Computed values

Task: estimate the r²SCAN+rVV10 result for the reaction Si-N + HF → Si-F + H-N of one molecule with one Si-N bond in a-SiCN:H with 21 at.% H (modeled as Si46N32C26H28) (at the bond with the lowest TS energy found) (remark: barely checked against measurements; the glass is a bond-switching model; this glass's gap and easiest reactions may be those of defects; probably about 0.2 eV too low, to judge by coupled cluster on molecules).
Answer: activation barrier (from the molecule's lowest state beside the bond) 0.26 eV

Task: estimate the RPBE//r²SCAN+rVV10 result for the reaction O-SiH3* + H2O + H2O → O-SiH2(OH)* + H2 + H2O (co-reactant's ligand exchange; following O-H* + SiH3(NiPr2) → O-SiH3* + HNiPr2; the grafted Si is bonded to one O of the surface) on hydroxylated α-cristobalite SiO2(101) with 4.9 single silanols per nm² (periodic surface cell, 1.63 nm²) (remark: r2SCAN+rVV10 missed its lab check on barriers; a higher saddle may lie on the way).
Answer: activation barrier (from the adsorbed state) 1.40 eV, transition-state energy (relative to the separated reactants) 0.74 eV and reverse barrier (from the adsorbed products) 1.86 eV